Simulation summary

## Pt2SnGeSe2 in P21
r²SCAN0 results
remark: doubtful: it includes the strain energy of another functional's geometry
excess enthalpy over a mechanical mixture of Pca21 PtSnSe and Pca21 PtGeSe: 23.01 meV per atom